Relaxed structures from a DFT study of RuO4 adsorbed on hydroxylated β-Ga2O3(010), with 5.8 terminal OH and 5.8 bridging OH per nm²

They can include metastable forms and reference structures, such as a clean host or a free molecule. Learned potentials proposed many of the starting structures, and made any amorphous part.

A slab (Ga48H32O92Ru), relaxed in r2SCAN+rVV10 with the first 64 atoms held:
173
Lattice="11.595 0 0 -2.9132 11.8541 0 0 0 29" pbc="T T F"
H 0.086 2.013 5
H 5.877 2.017 5.003
H 3.481 5.823 5.08
H 9.279 5.826 5.08
H 0.776 6.104 5.14
H 6.575 6.106 5.142
H 3.143 9.469 5.338
H 8.938 9.467 5.337
O 2.661 6.245 5.365
O 8.458 6.245 5.366
O -0.102 5.953 5.536
O 5.697 5.956 5.538
O 2.764 10.25 5.752
O 8.56 10.249 5.751
O -0.211 1.915 5.909
O 5.583 1.913 5.912
H -0.789 7.461 6.334
H 5.008 7.463 6.335
H 4.661 0.448 6.402
H 10.461 0.448 6.402
H -1.98 11.414 6.382
H 3.818 11.414 6.382
H 4.384 3.201 6.571
H 10.173 3.206 6.567
Ga 0.117 4.928 7.009
Ga 5.914 4.929 7.009
Ga 2.827 6.977 6.999
Ga 8.624 6.977 7
O 1.466 0.061 7.066
O 7.263 0.061 7.067
O -1.32 7.886 7.054
O 4.476 7.888 7.054
O 1.3 11.826 7.138
O 7.098 11.827 7.137
O 1.547 3.789 7.156
O 7.344 3.789 7.156
O 4.306 3.982 7.152
O 10.102 3.982 7.155
O 1.374 8.075 7.207
O 7.172 8.075 7.207
Ga 1.709 9.922 7.244
Ga 7.506 9.922 7.244
Ga 1.116 1.959 7.26
Ga 6.912 1.959 7.261
Ga 2.921 4.041 8.534
Ga 8.717 4.042 8.535
Ga 4.236 1.048 8.644
Ga 10.034 1.049 8.644
O 2.686 2.036 8.598
O 8.483 2.036 8.598
O 0.06 5.902 8.586
O 5.857 5.903 8.587
O 2.857 5.961 8.554
O 8.654 5.961 8.554
Ga -0.029 7.827 8.558
Ga 5.768 7.827 8.558
O 0.17 9.835 8.603
O 5.967 9.835 8.604
Ga -1.381 10.825 8.586
Ga 4.416 10.825 8.587
O 2.834 9.941 8.747
O 8.632 9.941 8.747
O 0.025 1.931 8.768
O 5.823 1.93 8.769
O 4.15 3.979 10.046
O 9.948 3.978 10.047
O -1.292 7.88 10.04
O 4.504 7.88 10.044
O 1.543 3.848 10.133
O 7.339 3.849 10.13
Ga -0.035 4.838 10.069
Ga 5.762 4.838 10.068
Ga 2.898 7.001 10.074
Ga 8.695 7.005 10.072
O 1.332 8.014 10.14
O 7.127 8.014 10.14
O 4.277 0.046 10.189
O 10.072 0.049 10.187
Ga 1.331 1.868 10.219
Ga 7.126 1.869 10.22
Ga 1.552 9.991 10.216
Ga 7.345 9.992 10.211
O -1.4 11.813 10.157
O 4.394 11.814 10.158
Ga 2.983 4.041 11.559
Ga 8.78 4.044 11.56
O 0.054 5.902 11.569
O 5.846 5.902 11.569
O 2.82 5.962 11.596
O 8.613 5.96 11.589
Ga -0.123 7.818 11.564
Ga 5.668 7.819 11.573
O 5.889 9.799 11.643
Ga 4.353 1.062 11.734
Ga 10.149 1.071 11.728
O 0.172 1.925 11.739
O 5.965 1.929 11.74
O 2.775 2.058 11.658
O 8.572 2.063 11.655
O 0.093 9.797 11.65
O 8.505 9.942 11.743
Ga -1.476 10.81 11.712
Ga 4.321 10.812 11.713
O 2.711 9.934 11.752
O 4.285 4.001 12.999
O 10.09 4.01 13
O -1.412 7.841 13.015
Ga 0.081 4.897 13.091
Ga 5.872 4.889 13.085
Ga 2.815 6.963 13.139
Ga 8.601 6.952 13.136
O 4.407 7.834 13.052
O 10.06 0.042 13.248
O 1.632 3.907 13.171
O 7.431 3.911 13.165
O 1.253 7.943 13.17
O 7.051 7.942 13.163
Ga 1.445 9.951 13.239
Ga 7.239 9.972 13.224
O 4.269 0.027 13.256
Ga 1.403 1.892 13.256
Ga 7.204 1.903 13.254
O -1.433 11.826 13.261
O 4.35 11.838 13.256
Ga 3.199 3.982 14.51
Ga 9.008 3.992 14.514
Ga -0.31 7.848 14.534
O 5.823 9.721 14.544
O 0.017 1.964 14.641
O 5.811 1.972 14.638
O 2.775 2.156 14.632
O 8.576 2.167 14.632
O 5.862 5.925 14.621
O 0.101 5.954 14.617
Ga 5.577 7.851 14.552
O 0.038 9.691 14.586
O 2.84 5.877 14.674
O 8.643 5.878 14.672
O 8.538 9.898 14.726
Ga 4.206 1.023 14.82
Ga 10.002 1.022 14.822
O 2.739 9.889 14.77
Ga -1.406 10.803 14.808
Ga 4.387 10.818 14.803
H -0.04 2.743 15.226
H 5.776 2.732 15.245
H 5.398 5.399 15.323
H -0.359 5.464 15.34
H 3.378 6.36 15.354
H 9.165 6.397 15.357
H 2.201 10.343 15.468
H 8.001 10.289 15.456
O 4.514 4.04 15.87
O 10.331 4.043 15.868
O -1.392 7.516 16.009
O 4.381 7.612 16.026
H 3.791 8.368 16.148
O 6.967 7.866 16.323
O 1.525 11.835 16.276
O 7.312 11.844 16.286
H -1.837 8.287 16.373
O -1.238 11.536 16.439
O 4.561 11.568 16.426
H 0.854 0.097 16.729
H 6.64 0.085 16.74
H 0.653 11.68 16.683
H 6.436 11.7 16.689
H 10.03 4.022 16.78
H 4.233 4.136 16.784
Ru 6.162 7.592 17.817
O 5.45 6.066 17.93
O 5.142 8.843 18.287
O 7.413 7.581 18.94

A slab (Ga48H32O92Ru), relaxed in r2SCAN+rVV10 with the first 64 atoms held:
173
Lattice="11.595 0 0 -2.9132 11.8541 0 0 0 29" pbc="T T F"
H 0.086 2.013 5
H 5.877 2.017 5.003
H 3.481 5.823 5.08
H 9.279 5.826 5.08
H 0.776 6.104 5.14
H 6.575 6.106 5.142
H 3.143 9.469 5.338
H 8.938 9.467 5.337
O 2.661 6.245 5.365
O 8.458 6.245 5.366
O -0.102 5.953 5.536
O 5.697 5.956 5.538
O 2.764 10.25 5.752
O 8.56 10.249 5.751
O -0.211 1.915 5.909
O 5.583 1.913 5.912
H -0.789 7.461 6.334
H 5.008 7.463 6.335
H 4.661 0.448 6.402
H 10.461 0.448 6.402
H -1.98 11.414 6.382
H 3.818 11.414 6.382
H 4.384 3.201 6.571
H 10.173 3.206 6.567
Ga 0.117 4.928 7.009
Ga 5.914 4.929 7.009
Ga 2.827 6.977 6.999
Ga 8.624 6.977 7
O 1.466 0.061 7.066
O 7.263 0.061 7.067
O -1.32 7.886 7.054
O 4.476 7.888 7.054
O 1.3 11.826 7.138
O 7.098 11.827 7.137
O 1.547 3.789 7.156
O 7.344 3.789 7.156
O 4.306 3.982 7.152
O 10.102 3.982 7.155
O 1.374 8.075 7.207
O 7.172 8.075 7.207
Ga 1.709 9.922 7.244
Ga 7.506 9.922 7.244
Ga 1.116 1.959 7.26
Ga 6.912 1.959 7.261
Ga 2.921 4.041 8.534
Ga 8.717 4.042 8.535
Ga 4.236 1.048 8.644
Ga 10.034 1.049 8.644
O 2.686 2.036 8.598
O 8.483 2.036 8.598
O 0.06 5.902 8.586
O 5.857 5.903 8.587
O 2.857 5.961 8.554
O 8.654 5.961 8.554
Ga -0.029 7.827 8.558
Ga 5.768 7.827 8.558
O 0.17 9.835 8.603
O 5.967 9.835 8.604
Ga -1.381 10.825 8.586
Ga 4.416 10.825 8.587
O 2.834 9.941 8.747
O 8.632 9.941 8.747
O 0.025 1.931 8.768
O 5.823 1.93 8.769
O 4.149 3.979 10.048
O -1.291 7.883 10.038
O 4.504 7.88 10.041
O 1.54 3.849 10.133
O 7.34 3.846 10.135
O 9.947 3.977 10.051
Ga -0.038 4.839 10.071
Ga 5.763 4.836 10.067
Ga 2.897 7.003 10.071
Ga 8.697 7.005 10.068
O 1.331 8.016 10.138
O 7.127 8.013 10.14
O 10.074 0.046 10.187
O 4.276 0.052 10.191
Ga 1.329 1.869 10.22
Ga 7.127 1.869 10.22
Ga 1.549 9.996 10.213
Ga 7.346 9.99 10.213
O -1.404 11.814 10.157
O 4.397 11.813 10.158
Ga 2.978 4.045 11.56
Ga 8.786 4.041 11.573
O 0.042 5.902 11.574
O 5.845 5.897 11.57
O 2.811 5.964 11.591
O 8.614 5.96 11.581
Ga -0.121 7.822 11.561
Ga 5.669 7.814 11.567
O 0.093 9.808 11.646
O 5.89 9.794 11.649
Ga 4.352 1.069 11.736
Ga 10.153 1.061 11.731
O 0.17 1.925 11.742
O 5.972 1.924 11.746
O 2.772 2.062 11.658
O 8.575 2.055 11.658
O 2.707 9.943 11.746
O 8.504 9.934 11.747
Ga -1.48 10.811 11.713
Ga 4.322 10.809 11.712
O 4.276 4.009 13.004
O 10.074 4.008 13.025
O 4.387 7.846 13.028
O -1.412 7.862 13.009
Ga 0.064 4.894 13.096
Ga 5.876 4.871 13.079
Ga 2.797 6.97 13.13
Ga 8.604 6.965 13.115
O 10.066 0.022 13.248
O 1.624 3.914 13.176
O 7.439 3.907 13.169
O 7.041 7.936 13.168
O 1.242 7.954 13.153
Ga 1.443 9.97 13.231
Ga 7.241 9.952 13.235
O 4.273 0.045 13.263
Ga 1.406 1.895 13.259
Ga 7.223 1.887 13.252
O -1.437 11.826 13.262
O 4.367 11.819 13.264
Ga 3.185 3.999 14.513
Ga 5.513 7.836 14.535
Ga -0.299 7.859 14.521
O 0.025 1.959 14.648
O 5.824 1.989 14.629
O 2.779 2.165 14.627
O 8.587 2.15 14.627
Ga 8.975 3.997 14.554
O 5.875 5.92 14.608
O 8.691 5.912 14.648
O 0.109 5.967 14.612
O 0.044 9.701 14.587
O 5.842 9.687 14.589
O 2.841 5.908 14.67
O 2.74 9.881 14.736
O 8.541 9.89 14.747
Ga 4.216 1.045 14.829
Ga 10.013 1.014 14.812
Ga -1.403 10.807 14.811
Ga 4.392 10.79 14.808
H -0.079 2.772 15.183
H 5.928 2.66 15.319
H 5.337 5.431 15.282
H -0.336 5.483 15.347
H 9.229 6.44 15.319
H 3.369 6.402 15.357
H 2.209 10.293 15.457
H 8.005 10.306 15.466
O 10.362 4.048 15.855
O 4.442 4.083 15.916
O -1.371 7.526 16.009
O 4.482 7.504 16.048
O 4.456 0.012 16.29
O 7.31 11.842 16.283
H -1.825 8.297 16.362
O -1.227 11.544 16.44
O 4.54 11.519 16.445
O 7.44 4.195 16.454
H 4.131 8.288 16.481
H 6.612 0.039 16.738
H 0.873 0.124 16.724
H 0.67 11.709 16.693
H 6.434 11.686 16.679
H 10.116 3.864 16.766
H 4.083 4.241 16.794
O 7.373 6.902 17.019
Ru 7.233 5.363 17.674
O 5.715 5.18 18.371
O 8.424 5.145 18.841
